a free-standing (001) film of 6 cation layers cut from tetragonal (P42/nmc) Hf0.5Zr0.5O2, indexed on a 3.6 × 3.6 × 5.2 Å cell, Hf and Zr in alternate planes, with 2 NH3 taken up on each face per 26 Å² cell by one-shot HSE06 on r2SCAN+rVV10 orbitals and geometries (remark: not checked against measurements; it may have no barrier to the lower form; sensitive to the arrangement of H; only metastable) → change in ionisation energy from the bare film (from the bulk band edge, mean of both faces) -3.53 eV
antipolar Pbca ZrO₂ (011) slab in vacuum (8 cation layers), indexed in a 10.1 × 5.3 × 5.1 Å basis, double-sided H₂O adsorption, 6 per side per 74 Å² cell by one-shot HSE06 on r2SCAN+rVV10 orbitals and geometries (remark: not checked against measurements; sensitive to the arrangement of H) → change in ionisation energy from the bare film (from the bulk band edge, mean of both faces) -0.84 eV
unsupported (111) nanosheet comprising 5 cationic layers of orthorhombic Pca21-HfO₂, P ∥ c, 4 × (O → NH) per face, 45 Å² cell by one-shot HSE06 on r2SCAN+rVV10 orbitals and geometries (remark: not checked against measurements; sensitive to the arrangement of H) → change in ionisation energy from the bare film (from the bulk band edge, mean of both faces) -1.79 eV